| Crystal | Case | Functional | Remark | IR intensity increase ΔI per cell, as one line of the same peak height [km/mol] |
|---|---|---|---|---|
| a-SiO2 (4.1 OH/nm²) | gain peak (mostly the scissor of CH2 bonded to C and Si) in the infrared difference spectrum (after less before, reacting groups only, field normal to the surface, 20 cm-1 line width) of the step O-H* + O-Si(nPr)Cl2* → (O)2Si(nPr)Cl* + HCl (earlier: Si(nPr)Cl3 binds at O-H and loses Cl as HCl), 1.5 nm² supercell | r²SCAN+rVV10 | not checked against measurements; one small patch, and a learned potential made the glass; the product may have lower forms | 4.4 |